As1 B1 (F-43m), relaxed [111] tensile loading at a fixed hydrostatic pressure of 4 GPa, with the pressurized crystal as the stress and strain reference by DFT-r2SCAN -> strain enthalpy at 1% tensile strain 1.5 meV atom⁻¹, strain enthalpy at 2.5% tensile strain 9.2 meV atom⁻¹, strain enthalpy at 5% tensile strain 35.2 meV atom⁻¹, strain enthalpy at 7.5% tensile strain 75.4 meV atom⁻¹, strain enthalpy at 10% tensile strain 127.1 meV atom⁻¹, strain enthalpy at 12.5% tensile strain 187.3 meV atom⁻¹
Al3 Ta1 (I4/mmm), TiAl3-type (D022) structure, pulled in tension along [100] under a constant hydrostatic pressure of 8 GPa, other stresses allowed to relax, with stress and strain zeroed at the pressurized state by DFT-r2SCAN -> strain enthalpy at 1% tensile strain 1.2 meV atom⁻¹, strain enthalpy at 2.5% tensile strain 7.2 meV atom⁻¹, strain enthalpy at 5% tensile strain 28.3 meV atom⁻¹, strain enthalpy at 7.5% tensile strain 62.2 meV atom⁻¹, strain enthalpy at 10% tensile strain 106.9 meV atom⁻¹, strain enthalpy at 12.5% tensile strain 159.9 meV atom⁻¹
As1 In1 (F-43m), stretched along [111] with all other stress components relaxed to a constant 2 GPa hydrostatic tension, stress and strain in excess of their hydrostatic values by DFT-r2SCAN -> strain enthalpy at 14.1% tensile strain 127.5 meV atom⁻¹, strain enthalpy at 15% tensile strain 140.8 meV atom⁻¹, strain enthalpy at 16.2% tensile strain 158.4 meV atom⁻¹, strain enthalpy at 17.5% tensile strain 175.3 meV atom⁻¹